Simulation summary

HSE06 run on (110) L21 AlPd₂Sc surface, 6.7 Å thick finished: DOS within ~0.2 eV of E_F = 0.561 states/eV per atom
HSE06+D3(BJ) run on ordered Hf₀.₈Zr₀.₂S₁.₆Te₀.₄ in P3m1, neutral sulfur vacancy defect (VS) (site 4 of 8), 45 atoms per supercell, pure elements as reference (remark: doubtful: it includes the strain energy of another functional's geometry) finished: defect formation enthalpy ΔH_f = 4.9 eV
optB86b-vdW run on BiSnPt₂ in P6̄m2 (remark: doubtful: it includes the strain energy of another functional's geometry) finished: enthalpy of formation = -0.4 eV per atom
PBEsol run on ZrMnLi₂Se₄ in P2/m, neutral manganese vacancy defect (VMn), 32 atoms per supercell, pure elements as reference (remark: not the ground state) finished: defect formation enthalpy ΔH_f = 0.6 eV
rVV10 run on Ga₂Se₅ in C2/m finished: theoretical band gap = 0.9 eV
r2SCAN+rVV10 run on Mg₂SiO₄ (magnesium orthosilicate) in Cmc2₁, substitutional copper impurity at the silicon site (CuSi), 1 out of 6 finished: net spin magnetic moment per cell = 1 μ_B, largest local magnetic moment (spin contribution) = 0.506 μ_B
MGGAC run on SnAgLa₃Se₇ in P6₃, substitutional iodine impurity at the selenium site (ISe) (site 2 of 3), 1 out of 14 (remark: doubtful) finished: net spin magnetic moment per cell = 1.002 μ_B
TM run on Zr5Ni2 in C2/c, (100) surface, 7.6 Å film finished: E_vac − E_F = 3.0 eV
HSE06 run on ZnO in F-43m finished: theoretical widest gap in the density of states around E_F = 2.410 eV, theoretical gap between the highest occupied and lowest unoccupied levels = 2.410 eV; vs expt.: band gap = 3.27 eV (zinc blende)
HSE06 run on (110) InAgZr₂ surface in P4/mmm, 4.4 Å thick finished: DOS within ~0.2 eV of E_F = 0.950 states/eV per atom
HSE03 run on Pd6Ge2As in P-62m, (10-10) surface, 17.8 Å film finished: E_vac − E_F = 4.7 eV
HISS run on K₃BP₂ in C2/c finished: theoretical widest gap in the density of states around E_F = 2.595 eV, theoretical gap between the highest occupied and lowest unoccupied levels = 2.595 eV